Simulation summary

We ran ωB97X-D3(BJ) on the transition state of the gas-phase ligand exchange Ni(acac)2 + AlH3 → NiH(acac) + AlH2(acac) (triplet path, step 2 of 2; acac: acetylacetonate) and found that its length of the Ni–O bond that is cleaved in the reaction is 2.09 Å, its Mayer bond order for the nickel–oxygen bond that undergoes cleavage in the reaction is 0.27, its length of the Al–H bond that is cleaved in the reaction is 1.71 Å, its Mayer bond order for the aluminum–hydrogen bond that undergoes cleavage in the reaction is 0.58, its Ni-H bond distance (bond that forms during the reaction) is 1.72 Å and its Mayer bond order for the nickel–hydrogen bond established in the course of the reaction is 0.41.

When gaseous Ni(O2CH) (name: (formato)nickel) is calculated with ωB97X-D3(BJ), the distance between the central Ni atom and a coordinating O atom is 2.022 Å and the θ_O-Ni-O is 66 deg.

When the gas-phase protolysis NiCp2 + HCOOH → Ni(HCOO)Cp + CpH is calculated with ωB97X-D3(BJ), the length of the newly formed Ni–O bond in the first product is 2.05 Å, the Mayer bond order of the first product's new nickel–oxygen bond is 0.95, the q_Ni (Hirshfeld, product 1) is 0.33 e, the d(H–C) of the new bond in the second product is 1.11 Å and the MBO of the newly formed H–C bond in product 2 is 0.92.

We ran ωB97X-D3(BJ) on gaseous Ni(dmap)2 (name: bis(1-dimethylamino-2-propoxo)nickel) and found that its distance between the central Ni atom and a coordinating O atom is 1.841 Å, its distance between the central Ni atom and a coordinating N atom is 1.946 Å, its θ_N-Ni-N is 178 deg, its smallest N–Ni–O bond angle is 89 deg, its widest N–Ni–O angle is 91 deg and its θ_O-Ni-O is 179 deg.

We ran ωB97X-V on the gas-phase oxygen atom transfer reaction Ni(PF₃)₃ + N₂O → NiO(PF₃)₃ + N₂ (remark: a species has a lower, rearranged form; a species is a high-lying triplet, not what would really form) and found that its length of the newly formed Ni–O bond in the first product is 1.69 Å, its Mayer bond order of the first product's new nickel–oxygen bond is 1.47 and its q_Ni (Hirshfeld, product 1) is -0.09 e.

We ran ωB97X-D3(BJ) on gaseous Ni(dmamp)⁺ (triplet, cation of: (1-dimethylamino-2-methyl-2-propoxo)nickel) and found that its Ni–O distance is 1.734 Å, its Ni–N distance is 1.970 Å and its angle subtended at Ni by N and O is 96 deg.

We ran PBE0-D3(BJ) on gaseous Ni(acac)2 (acac: acetylacetonato) (remark: a ground state's spin is unsure) and found that its r(Ni-O) between the central atom and the ligand is 1.856 Å, its q_IAO of the central Ni is 1.10 e and its q(Ni) of the central atom from Bader analysis is 1.18 e.

We ran ωB97X-V on the transition state of the gas-phase protolysis Ni(acac)2 + HCl → Ni(acac)Cl + Hacac (triplet path; Hacac: acetylacetone (enol), acac: acetylacetonate) and found that its distance between the Ni and O atoms of the bond being broken is 2.01 Å, its Mayer bond order of the breaking Ni–O bond is 0.77, its distance between the H and Cl atoms of the bond being broken is 1.51 Å, its Mayer bond order of the breaking H–Cl bond is 0.60, its incipient Ni–Cl bond distance is 2.57 Å and its Mayer bond order between the bond-forming Ni and Cl atoms is 0.37.

When gaseous NiOBr⁻ (triplet, anion of: bromooxonickel) is calculated with ωB97X-D3(BJ), the Ni–O distance is 1.645 Å, the Ni–Br distance is 2.313 Å and the angle subtended at Ni by Br and O is 180 deg.

We ran ωB97X-D3(BJ) on gaseous Ni(O2CH)⁺ (triplet, cation of: (formato)nickel) and found that its distance between the central Ni atom and a coordinating O atom is 1.920 Å and its θ_O-Ni-O is 68 deg.